1. Br8Pb2PuTl (P2/m): r2SCAN+U V_zz(Tl) 3.92 ×10²¹ V/m², EFG asymmetry parameter η at the Tl site 0.77, V_zz(Pb) -8.65 ×10²¹ V/m², EFG asymmetry parameter η at the Pb site 0.48
2. AgF8Fe2 (C2/m): r2SCAN+U antiferromagnetic transition temperature 173 K, magnetic transition temperature (MFA) 376 K, Curie-Weiss temperature θ_CW -194 K, magnon band width 221 meV, maximum magnon velocity 11 km/s, lowest magnon velocity 4.0 km/s
3. Gd5O12Pd2 (C2/m): DFT (r2SCAN) E_f -2.65 eV atom⁻¹
4. sarcopside Fe3O8P2 (P2_1/c): r2SCAN+U hole effective mass along c 32 m_0
5. FeRhV2 (P4/mmm): DFT (r2SCAN) reflectance at 450 nm 53 %, reflectance at 550 nm 56 %, reflectance at 633 nm 61 %, reflectance at 650 nm 61 %
6. I2ORb6S (Fm-3m): r2SCAN+rVV10 mean atoms-in-molecules (AIM) charge on Rb 0.79 e, mean atoms-in-molecules (AIM) charge on O -1.52 e, mean atoms-in-molecules (AIM) charge on S -1.53 e, mean atoms-in-molecules (AIM) charge on I -0.85 e
7. Cs2H6Pd (Fm-3m): DFT (r2SCAN) avg. Bader vol. (Cs) 40.4 Å^3, avg. Bader vol. (Pd) 18.2 Å^3, avg. Bader vol. (H) 11.3 Å^3
8. ordered Cs0.6Rb0.4Br (C2/m): r2SCAN+rVV10 mean atoms-in-molecules (AIM) charge on Cs 0.83 e, mean atoms-in-molecules (AIM) charge on Rb 0.84 e, mean atoms-in-molecules (AIM) charge on Br -0.84 e
9. BaFe2O4 (Cmc2_1): r2SCAN+U m_h* (∥ a) 5.5 m_0, hole effective mass along c 28 m_0, b-axis hole effective mass 39 m_0
10. ordered In0.5Al0.5Sb (I-42d), 121Sb Mössbauer spectroscopy: r2SCAN+rVV10 chemical isomer shift of antimony with respect to InSb 0.98 mm/s, Sb quadrupole interaction eQV_zz 2.34 mm/s, V_zz(Sb) -5.34 ×10²¹ V/m², EFG asymmetry parameter η at the Sb site 0.80
11. W2Ir2PtB5 (Imm2): DFT (r2SCAN) B 2p electron count per atom (filled states) 2.5, occupied B 2p band centre relative to E_F -5.47 eV
12. CHfNTi (R3m): DFT (r2SCAN) V_zz(Hf) 1.43 ×10²¹ V/m², EFG asymmetry parameter η at the Hf site 0.00, unsigned quadrupole coupling constant (QCC) of Hf 117 MHz, max. NQR freq. (Hf) 25.0 MHz, V_zz(Ti) -0.07 ×10²¹ V/m², EFG asymmetry parameter η at the Ti site 0.00
13. K2O6Pu (C2/m): DFT (r2SCAN) net magnetization 0.14 T
14. K2Mo2O7 (P-1): r2SCAN shifted to the HSE06 gap long-wavelength refractive index 1.92, electronic contribution to the dielectric constant 3.69, real part of the complex refractive index at 589 nm 1.97, Δn (long-wavelength limit) 0.114, refractive-index anisotropy at 589 nm 0.130, Abbe number 27
15. Au2AlTe3 (Cc): r2SCAN+rVV10 resistivity–mean free path product along the worst axis 42.3 ×10⁻¹⁶ Ω m²
16. Na2PuO3 (C2/c): DFT (r2SCAN) magnitude of the spin contribution to the plutonium magnetic moment in the presence of SOC 3.42 μB, total spin magnetization with SOC 3.86 μB per formula unit